Task: estimate the HSE06 ΔSCF on r2SCAN geometries result for a vacant oxygen site paired with a nitrogen substitutional on oxygen (Va_O–N_O) in m-hafnia (charge +3, on the O site with 3 Hf at 2.04 to 2.14 Å, atom: N with 1 O at 1.53 Å and 3 Hf at 2.15 to 2.33 Å, part of the defect) (remark: such values missed their lab check).
Answer: ΔE_B(N 1s) relative to N_O (q = -1) 3.28 eV

Task: estimate the PBEsol ΔSCF on r2SCAN+rVV10 geometries result for an N atom (bonded to H, C and N) of intact adsorbed benzotriazole on Ru(0001)-(2×2) with 0.25 ML of O in hcp sites (surface concentration Γ = 0.99 nm⁻²) (remark: not checked against measurements).
Answer: core-level N 1s binding-energy shift (relative to N bonded to H, C and N in gaseous benzotriazole, after adding the adsorbate-free surface's work function) -1.11 eV

Task: estimate the RPBE ΔSCF on r2SCAN+rVV10 geometries result for an N atom (in C2H6N; bonded to 2 C, and to Ir of the surface) of reacted Sn(NMe2)4 (split into C6H18N3Sn (on Ir) and C2H6N (on Ir)) on uncovered (111) face of iridium (surface concentration Γ = 0.98 nm⁻²) (remark: not checked against measurements; other products may be lower).
Answer: ΔBE(N 1s) relative to N bound to 2 C and Sn in TDMASn vapor after adding the pre-adsorption work function φ -0.45 eV

Q: What does RPBE ΔSCF on r2SCAN+rVV10 geometries give for an N atom (bonded to H, C and N, and to Mo of the surface) of intact adsorbed benzotriazole on uncovered (110) face of molybdenum (surface concentration Γ = 0.89 nm⁻²) (remark: not checked against measurements)?
A: The core-level N 1s binding-energy shift (relative to N bonded to H, C and N in gaseous benzotriazole, after adding the adsorbate-free surface's work function) is -1.80 eV.